{"compound": "potassium fluoride (KF)", "space_group": "Fm-3m", "system": "neutral fluorine vacancy (V_F), 32-atom cell", "method": "PBEsol", "computed width of the largest electronic gap close to EF [eV]": 4.953, "computed highest occupied to lowest unoccupied eigenvalue gap [eV]": 0.344, "experiment": "undoped KF (rocksalt, Fm-3m): band gap 10.7 eV"}